DFT results

| Crystal | Case | Theory | Remark | Log10 of the rate constant of the reaction from the adsorbed state in s⁻¹ (250 °C) |
|---|---|---|---|---|
| bare TiN(100) surface | reaction Co(CO)3(NO) → Co(CO)3* + NO* at a full inhibitor layer of butanethiol (bound by BuSH → C4H9S* + ½ H2; 5.6 per nm²), 1.78 nm² supercell, gas pressure 10 Pa | transition-state theory on optB88-vdW//r2SCAN+rVV10 | not checked against measurements; from a constrained structure, not a true saddle; its electronic state is in doubt; other bonds change too; the inhibitors move aside, over an unknown barrier; the reference layer relaxed to a lower form; the top is only an upper limit; the top may be a constrained point on the way into the layer; with estimated vibrations | -13.9 |